{"formula": "UAu2", "sg": "P6/mmm, hexagonal", "case": "(10-10) surface, film 8.3 angstroms in thickness", "xc": "GAM", "remark": "not the ground state; doubtful: it includes the strain energy of another functional's geometry", "surface energy [J/m²]": 0.8}
{"formula": "LaPt3Al2", "sg": "P6/mmm, hexagonal", "case": "neutral aluminum self-interstitial, calculated in a cell of 36 atoms", "xc": "r2SCAN+SOC", "density of states within about 0.4 eV of the Fermi level [states/eV per atom]": 0.382}
{"formula": "V15Rh", "sg": "Pm-3m", "case": "W substituting for V (site 4 of 4), 1 in 30", "xc": "SOGGA", "density of states within about 0.4 eV of the Fermi level [states/eV per atom]": 1.386}
{"formula": "Ga5NP4", "sg": "Imm2", "case": "(100) surface, 5.6 Å film", "xc": "HSE06@PBE", "computed smallest direct gap [eV]": 1.520}
{"formula": "BiIn3Sb2Te9", "sg": "P1, triclinic", "case": "neutral vacancy on the tellurium sublattice (site 3 of 9), 30-atom supercell, referenced to the pure elements", "xc": "rVV10", "formation energy [eV]": 1.2}
{"formula": "Sc3Zr", "sg": "P-6m2, hexagonal", "case": "(11-20) surface, film 9.8 angstroms in thickness", "xc": "DFT (LDA)", "density of states within about 0.2 eV of the Fermi level [states/eV per atom]": 1.833}
{"formula": "HgZn3Se2Te2", "sg": "R3m", "case": "As substituting for Se (next to 1 Hg and 3 Zn), 12.5% As", "xc": "r2SCAN+rVV10", "remark": "doubtful: the moment doesn't fit the electron count, so bands are partly filled on this k-mesh", "net spin moment of the cell [μB]": 0.556, "largest spin moment on one atom [μB]": 0.083}
{"formula": "Ti3IrCo2", "sg": "P-3m1, trigonal", "xc": "DFT-PBEsol", "density of states within about 0.4 eV of the Fermi level [states/eV per atom]": 0.985, "spin polarisation near the Fermi level [%]": 11.40, "largest spin moment on one atom [μB]": 1.190}
{"formula": "SrMnF6", "sg": "R-3m, rhombohedral", "case": "sulfur substituting for fluorine, 1-in-24 replacement", "xc": "DFT-r2SCAN", "lattice constant a [Å]": 7.345, "lattice constant c [Å]": 6.878, "change in volume per atom [%]": 5.569}
{"formula": "Hf4GePN2", "sg": "P-6m2, hexagonal", "case": "neutral interstitial oxygen atom, calculated in a cell of 32 atoms", "xc": "WC", "density of states within about 0.4 eV of the Fermi level [states/eV per atom]": 0.310}
{"formula": "Mg3N2", "sg": "P63/mmc, hexagonal", "case": "(10-10) surface, film 12.0 angstroms in thickness", "xc": "TASK", "electron affinity [eV]": 1.4}
{"formula": "BaY2S3", "sg": "P-3m1, trigonal", "xc": "DFT-r2SCAN", "lattice constant a [Å]": 4.032, "lattice constant c [Å]": 10.31, "density [g/cm³]": 4.704, "mean distance to the nearest neighbour [Å]": 2.841, "shortest distance between two atoms [Å]": 2.781}
{"formula": "LiCu3", "sg": "R-3m, rhombohedral", "xc": "SevenNet-l3i5 (machine-learned potential)", "shear modulus (Hill average) [GPa]": 36.21, "Young's modulus (Hill average) [GPa]": 97.32, "elastic constant C11 [GPa]": 128.2, "elastic constant C12 [GPa]": 91.78, "elastic constant C44 [GPa]": 57.24, "Poisson's ratio (Hill average)": 0.344}
{"formula": "CdHgO2", "sg": "R-3m, rhombohedral", "case": "(11-20) surface, film 3.5 angstroms in thickness", "xc": "DFT-r2SCAN", "surface energy [J/m²]": 0.5}
{"formula": "cubic spinel Zn2GeO4", "sg": "Fd-3m", "xc": "GW (G0W0 from HSE06)", "computed band gap [eV]": 4.2, "experiment": "Zn2GeO4 (R-3): band gap 4.68 eV"}
{"formula": "Hf3ZrRh2", "sg": "P4/mmm, tetragonal", "xc": "DFT-HSE06", "density of states within about 0.2 eV of the Fermi level [states/eV per atom]": 0.571}